Calculated properties

Calculations on the reaction SiN(CH3)2* → N(CH3)2* + Si* on Si-terminated tetragonal MoSi2(112) with harmonic transition-state theory on optB88-vdW//rev-vdW-DF2 (remark: the same calculation in rev-vdW-DF2 missed its lab check on barriers; no saddle, as the path falls straight to the products) yield a lg(k_rev/s⁻¹) at 300 °C, site-normalised, unit coverages of 7.9.